Task: estimate the ωB97X-D3(BJ) result for gaseous ZrEtCl (name: chloro(ethyl)zirconium) (remark: a ground state's spin is unsure).
Answer: zero-point vibrational energy 1.734 eV

Q: What does ωB97X-D3(BJ) give for gaseous WCl⁺ (quintet, cation of: tungsten monochloride)?
A: The zero-point vibrational energy is 0.030 eV and the harmonic frequency ω<sub>e</sub> is 483 cm^-1.

Task: estimate the ωB97X-D3(BJ) result for gaseous B(OH)2 (name: dihydroxoboron).
Answer: zero-point vibrational energy 0.860 eV, lowest harmonic frequency 435 cm^-1 and largest harmonic wavenumber 3924 cm^-1

Q: What does ωB97X-D3(BJ) give for gaseous GeF3(OH)⁻ (doublet, anion of: trifluoro(hydroxy)germane)?
A: The zero-point vibrational energy is 0.535 eV, the lowest harmonic frequency is 146 cm^-1 and the largest harmonic wavenumber is 3877 cm^-1.

Task: estimate the ωB97X-D3(BJ) result for gaseous RuF2 (name: ruthenium difluoride).
Answer: zero-point vibrational energy 0.095 eV

Task: estimate the ωB97X-D3(BJ) result for gaseous MoF(NH2)⁺ (quartet, cation of: amidofluoromolybdenum).
Answer: zero-point vibrational energy 0.737 eV, lowest harmonic frequency 162 cm^-1 and largest harmonic wavenumber 3565 cm^-1

Q: What does ωB97X-D3(BJ) give for gaseous IrCp(NCMe)⁻ (doublet, anion of: (acetonitrile)(cyclopentadienyl)iridium)?
A: The zero-point vibrational energy is 3.487 eV.

Q: What does ωB97X-D3(BJ) give for gaseous GaBr3(SMe2)⁺ (doublet, cation of: tribromo(dimethyl sulfide)gallium)?
A: The zero-point vibrational energy is 2.213 eV.

Q: What does ωB97X-D3(BJ) give for gaseous TiI4 (name: titanium tetraiodide)?
A: The zero-point vibrational energy is 0.097 eV, the lowest harmonic frequency is 50 cm^-1 and the largest harmonic wavenumber is 363 cm^-1.

Q: What does ωB97X-D3(BJ) give for gaseous FCN⁻ (doublet, anion of: cyanogen fluoride)?
A: The zero-point vibrational energy is 0.170 eV.

Task: estimate the ωB97X-D3(BJ) result for gaseous CF3OCF=CF2 (name: perfluoro(methyl vinyl ether)).
Answer: zero-point vibrational energy 1.074 eV

Task: estimate the ωB97X-D3(BJ) result for gaseous SnBrI3⁺ (doublet, cation of: bromotriiodotin).
Answer: zero-point vibrational energy 0.079 eV, lowest harmonic frequency 40 cm^-1 and largest harmonic wavenumber 318 cm^-1

Task: estimate the ωB97X-D3(BJ) result for gaseous InCpMe⁺ (singlet, cation of: (cyclopentadienyl)(methyl)indium).
Answer: zero-point vibrational energy 3.290 eV

Q: What does ωB97X-D3(BJ) give for gaseous Ru(C6H6)(C4H6)⁻ (doublet, anion of: (benzene)(butadiene)ruthenium) (remark: the ion is at best metastable)?
A: The zero-point vibrational energy is 5.092 eV.

Task: estimate the ωB97X-D3(BJ) result for gaseous Al(NH2) (name: amidoaluminium).
Answer: zero-point vibrational energy 0.646 eV

Q: What does ωB97X-D3(BJ) give for gaseous Mn2(CO)10⁺ (doublet, rearranged, cation of: dimanganese decacarbonyl)?
A: The zero-point vibrational energy is 2.369 eV.

Task: estimate the ωB97X-D3(BJ) result for gaseous RuCpH(CO) (name: carbonyl(cyclopentadienyl)hydridoruthenium).
Answer: zero-point vibrational energy 2.755 eV

Q: What does ωB97X-D3(BJ) give for gaseous Zn(dmae)⁺ (singlet, cation of: (2-dimethylaminoethoxo)zinc) (remark: the ion is at best metastable)?
A: The zero-point vibrational energy is 3.990 eV.

Task: estimate the ωB97X-D3(BJ) result for gaseous Hf(SH)3 (name: tris(sulfanyl)hafnium).
Answer: zero-point vibrational energy 0.688 eV, lowest harmonic frequency 47 cm^-1 and largest harmonic wavenumber 2720 cm^-1

Task: estimate the ωB97X-D3(BJ) result for gaseous CoCp(CO)⁺ (quartet, cation of: carbonyl(cyclopentadienyl)cobalt) (remark: a ground state's spin is unsure).
Answer: zero-point vibrational energy 2.516 eV

Q: What does ωB97X-D3(BJ) give for gaseous La(iPrCp)⁻ (doublet, anion of: (isopropylcyclopentadienyl)lanthanum)?
A: The zero-point vibrational energy is 4.566 eV.

Task: estimate the ωB97X-D3(BJ) result for gaseous W(NH3)⁺ (sextet, cation of: amminetungsten).
Answer: zero-point vibrational energy 1.055 eV, lowest harmonic frequency 446 cm^-1 and largest harmonic wavenumber 3532 cm^-1

Q: What does ωB97X-D3(BJ) give for gaseous SiCl3(OtBu)⁺ (doublet, cation of: (tert-butoxy)trichlorosilane)?
A: The zero-point vibrational energy is 3.540 eV.

Q: What does ωB97X-D3(BJ) give for gaseous SnH2(iPr)⁻ (singlet, anion of: dihydrido(isopropyl)tin)?
A: The zero-point vibrational energy is 2.824 eV.